First-principles data

| Formula | System | Functional | Remark | Harmonic normal-mode frequency [cm⁻¹] |
|---|---|---|---|---|
| α-cristobalite SiO2(101) with 4.9 single silanols per nm² | band of the C-H stretch of CH2 bonded to C and N (the lower in wavenumber of 2 such; one mode per cell) at the reacting site after the step O-H* + SiMe3(NEt2) → O-SiMe2(NEt2)* + CH4, 1.6 nm² cell | rev-vdW-DF2 | such values missed their lab check in r2SCAN+rVV10; the product may have lower forms | 2896 |